Calculated properties

| Crystal | Symmetry | System | Functional | Remark | Result |
|---|---|---|---|---|---|
| amorphous form of In2O3 | - | O atom (bonded to 4 In; 3.21 Å from the defect) at two interstitial H from a split H2 (charge 0; as one H on metal and a hydroxyl; the metals nearest to either H are In at 1.7 Å, In at 2.7 Å, In at 2.8 Å, In at 2.9 Å and In at 3.2 Å) | LAK on r2SCAN geometries | such values missed their lab check; a learned potential made the glass; includes a lasting rearrangement of the glass | electric quadrupole coupling constant C_Q of the O-17 nucleus -1.53 MHz |
| amorphous InGaZnO_x (In/Ga/Zn molar ratio 1/4/1) | - | O atom (bonded to 2 In and 1 Ga; 3.48 Å from the defect) at an O vacancy (charge 0; the missing O was bonded to 2 Ga and 1 Zn; nearest metals Ga at 1.5 Å, Ga at 1.6 Å, Zn at 2.2 Å, Zn at 3.6 Å and Zn at 3.6 Å) | r²SCAN | such values missed their lab check; a learned potential made the glass | electric quadrupole coupling constant C_Q of the O-17 nucleus 5.45 MHz; EFG asymmetry parameter η 0.45 |
| amorphous InGaO_x (In/Ga = 1/5) | - | O atom (bonded to 2 In and 2 Ga; 2.68 Å from the defect) at an O vacancy holding two H (charge 0; as two H on metals; the missing O was bonded to 3 Ga; nearest metals Ga at 2.0 Å, Ga at 2.1 Å, Ga at 2.5 Å, Ga at 3.4 Å and In at 3.5 Å) | r²SCAN | such values missed their lab check; a learned potential made the glass | electric quadrupole coupling constant C_Q of the O-17 nucleus 2.49 MHz; EFG asymmetry parameter η 0.87 |
| amorphous InZnO_x (In/Zn = 1/1) | - | In atom (bonded to 6 O at 2.09 to 2.30 Å), quenched structure 6, no defects | LAK on r2SCAN geometries | such values missed their lab check, which had only other elements; a learned potential made the glass | ¹¹⁵In nuclear quadrupole coupling constant (C_Q) -149 MHz |
| bare (110) face of GaAs | - | O atom (bonded to C, and to Ga of the surface) of intact adsorbed hexafluoroacetylacetone (enol), at a coverage of 0.74/nm² | r2SCAN ΔSCF on r2SCAN+rVV10 geometries | its lab check passed, but had no case like this | BE(O 1s) relative to E_vac of the surface prior to adsorption (single-line experimental calibration) 536.17 eV |
| Sn diffusion along the bcc Mo Σ3[1-10](111) STGB | - | - | r²SCAN | this method missed its lab check | Sn_Mo–V_Mo pair migration barrier along [1-10] 1.03 eV; Sn_Mo–V_Mo pair migration barrier along [11-2] 1.03 eV; Sn interstitial(cy) migration barrier along [1-10] 1.93 eV; Sn interstitial(cy) migration barrier along [11-2] 1.93 eV |
| amorphous InZnO_x (In/Zn = 1/2) | - | Zn atom (bonded to 4 O; 3.33 Å from the defect) at an O vacancy (charge +2; the missing O was bonded to 2 In and 2 Zn; nearest metals In at 2.4 Å, In at 2.4 Å, Zn at 2.5 Å, Zn at 2.5 Å and Zn at 2.8 Å) | LAK on r2SCAN geometries | such values missed their lab check; a learned potential made the glass; includes a lasting rearrangement of the glass | QCC C_Q for Zn-67 16.1 MHz |
| amorphous HfO2 on monolayer WSe2 | - | Hf atom (bonded to 6 O at 2.06 to 2.29 Å and 1 Cl at 2.47 Å; bonded to the added Cl; 2.7 Å into the amorphous HfO2 from the interface) at an O dangling bond (backed by two Hf) with Cl in place of the O (charge 0; 0.9 Å into the amorphous HfO2 from the interface) in a stack | r2SCAN ΔSCF on HSE06+D3(BJ) geometries | atoms' shifts narrowly missed their lab check; one small model of the interface; the frozen core made Hf's shifts 21% too large in test molecules | Hf 4f XPS peak shift toward higher binding energy from the average position inside the amorphous HfO2 before the defect is introduced 0.04 eV |
| α-cristobalite SiO2(101) with 4.9 single silanols per nm² | - | reaction O-Ge(OEt)3* + NH3 → O-Ge(NH2)(OEt)2* + EtOH (co-reactant's ligand exchange; following O-H* + Ge(OEt)4 → O-Ge(OEt)3* + EtOH; the grafted Ge is bonded to one O of the surface), 1.63 nm² cell | HSE06-D3(BJ)//r2SCAN+rVV10 with a ωB97M-V cluster correction | not checked against measurements | E_ads before reaction (negative = bound) -0.73 eV; energy of reaction ΔEr (reactants and products both separated) 0.51 eV; ΔE (separated reactants → adsorbed products, before desorption) -0.33 eV; desorption energy of the gaseous byproduct 0.84 eV |
| O vacancy with added H and F near the interface of amorphous Al2O3 on amorphous InGaZnO4 | - | 5.1 Å deep in a-Al2O3, measured from interface 1 | r²SCAN | one site in one model; a nearby site is lower; a lower state of another sort isn't counted; a lower structure may be missing; not checked against measurements | binding energy (positive if bound) w.r.t. free H and F atoms, total charge +2 before and after 9.20 eV; passivation energy relative to free H and F atoms (positive for binding), EF at the valence-band top of a-InGaZnO4 9.20 eV; H+F co-passivation binding energy relative to one free atom of each (positive if bound), Fermi level at the center of the amorphous InGaZnO4 bandgap 9.20 eV; binding energy vs. free H + free F atoms (bound if > 0), Fermi energy at the conduction-band minimum of a-InGaZnO4 9.20 eV |
| gaseous Fe(C13H19)2 (C13H19 has SMILES C=C(C)[CH-]C1=CCC2CC1C2(C)C) | - | from the P21 crystal, 2 f.u. per primitive cell | rev-vdW-DF2 | - | permanent dipole moment 0.34 D; d_avg(Fe–C) 2.098 Å |
| H-containing amorphous SiOCN (11 at.% H, simulated as Si40O40N18C10H14) | - | reaction Si-O + HCl → Si-Cl + H-O of one molecule with one Si-O bond, 3 typical bonds, averaged | PBE0-D3(BJ) on r2SCAN+rVV10 geometries | barely checked against measurements; the glass is a bond-switching model; probably about 0.2 eV too low, to judge by coupled cluster on molecules; many such bonds gave no path; at some sites the attacked bond doesn't fully break; at some sites a higher saddle may lie on the way | ΔE‡ (relative to the separated gas molecule and glass) 1.79 eV; transition-state energy above the molecule's lowest state beside the bond 1.98 eV |
| 4H-SiC | - | defect pair of Be replacing Si and Sc replacing Si, 4H polytype, charge -2, spin 1/2, on the hexagonal site of Si and the quasi-cubic site of Si, about Cs symmetry, nucleus: C with 3 Si at 1.84 Å and 1 Be at 1.87 Å, 2.93 Å from the atom with the most spin, mean of 2 alike | PBEsol on HSE06 geometries | - | ¹³C isotropic hyperfine parameter a_iso 13.3 MHz; dipolar ¹³C hyperfine coupling constant T (A∥ = a_iso + 2T) 4.57 MHz; integrated spin magnetization in the atom's Voronoi volume 0.045 electrons |
| reaction NiCpN* → Ni(Cp)* + N* on Al-terminated NiAl(100) | - | - | rev-vdW-DF2 | this method missed its lab check | activation energy from the adsorbed reactant 0.45 eV |
| NbC | #225 | In in an interstitial position | PBEsol on r2SCAN geometries | not checked against measurements; the ideal crystal is unstable in this method; it pushes an atom of C off its site | E_sol(In) vs. bulk In 10.65 eV |
| first transition state in the aqueous cleavage of the In-O bond of [In(OH)3-OSi(OH)3]⁻ (a cluster model of a silicate of In) by HF | - | 3 further explicit waters, etchant at 1 mol/L, a path on which the metal first binds the new group; at this point: In-F forms | ωB97M-V/SMD//B3LYP-D4 | - | Wiberg bond index of the In–O bond to the leaving group 0.41 |
| adsorbed N2 on Rh(100) | - | - | rev-vdW-DF2 | this method missed its lab check on binding energies | Gibbs adsorption energy within the harmonic approximation at 200 °C and 10 Pa 0.46 eV; Gibbs adsorption energy within the harmonic approximation at 300 °C and 10 Pa 0.71 eV; Gibbs adsorption energy within the harmonic approximation at 400 °C and 10 Pa 0.96 eV |
| transition state of the gas-phase ligand exchange Hf(N(CH3)2)3Cp + Al(CH3)3 → Hf(N(CH3)2)2(CH3)Cp + Al(N(CH3)2)(CH3)2 | - | singlet pathway | ωB97X-D3(BJ) | - | imaginary-mode wavenumber (magnitude) 54 cm-1; net charge of the first reactant fragment from Hirshfeld population analysis 0.08 e |
| rutile TiO2 | P42/mnm | Ga on Ti's site next to a vacancy of O, charge 0, spin 1/2, about C1 symmetry, nucleus: Ti with 6 O at 1.84 to 2.06 Å, 2.82 Å from the atom with the most spin | PBEsol on HSE06 geometries | the defect's images may have set the spin's place | integrated spin magnetization in the atom's Voronoi volume 0.117 electrons |
| Ta | #229 | migration of the Br interstitial, P_HBr = P_H2 = 1 bar, hypothetical dilute solution with compound formation suppressed | PBEsol + harmonic transition-state theory on rescaled r2SCAN geometries and vibrations | not checked against measurements | log10 permeability in atoms/(m·s) at 100 °C -52.0; log10 permeability in atoms/(m·s) at 400 °C -21.4; log10 permeability in atoms/(m·s) at 800 °C -7.1 |
| Mo substituting for one Si atom in the top layer of Si/Ti-terminated TiSi(210) | - | in the b < c < a setting | r2SCAN+rVV10 on rescaled rev-vdW-DF2 geometries | the same calculation in rev-vdW-DF2 missed its lab check on pure metals | ΔE_sub (Mo from Mo(s), Si to Si(s)) 3.08 eV; energy of segregation from the corresponding site 5.0 Å deep to this site (negative if favorable) 0.08 eV |
| amorphous InGaZnO_x (In/Ga/Zn molar ratio 3/1/2) | - | O atom (bonded to 1 In and 2 Ga; 2.68 Å from the defect) at an O vacancy with one H 2.8 Å away (charge -1; as H on metal; the missing O was bonded to 2 In, 1 Ga and 1 Zn; the metals nearest to the vacant site are In at 1.5 Å, In at 2.1 Å, Zn at 2.2 Å, Ga at 2.2 Å and Ga at 3.4 Å) | r²SCAN | not checked against measurements; a learned potential made the glass; metals trap two of the electrons, and in HSE06 such forms are almost never as stable as charge +1; without the cell's charged background, about 0.2 eV higher per unit of positive charge; with the core hole its sign may differ | ΔEB(O 1s, initial state) with respect to the pristine-film O average 0.33 eV; O 1s binding energy shift in the initial-state approximation, relative to the same atom without the defect 0.26 eV |
| perovskite KTaO3:Nb (1 Nb_Ta per 8 f.u.) | - | R3m, stress-free | r2SCAN+rVV10 | not checked against measurements | Ta-site ECoN 6; max. Ta displacement from ideal site 0.04 Å; average Nb–ligand bond length 1.988 Å; minimum first-shell bond length R_min of Nb 1.949 Å; Nb-site ECoN 5.9; max. Nb displacement from ideal site 0.07 Å |
| MoN(0001)/w-ZnO(0001)/MoN(0001) junction in short circuit with Mo termination of both electrodes | - | 8 cation planes thick, NiAs-type MoN strained to fit the film, single domain | LDA on r2SCAN+rVV10 geometries | not checked against measurements; an interface reacted; a band edge is near the Fermi level in r2SCAN+rVV10, so carriers may spill into the film | out-of-plane electric field E_film (negative if opposed to the polarization P) -1.3 MV/cm |